Simulation summary

r2SCAN+rVV10 gives SnS (P212121) an elastic stiffness C11 of 66.5 GPa, an elastic stiffness C12 of 7.3 GPa, an elastic stiffness C13 of 10.6 GPa, an elastic stiffness C22 of 55.7 GPa, an elastic stiffness C23 of 9.0 GPa and an elastic stiffness C33 of 37.6 GPa.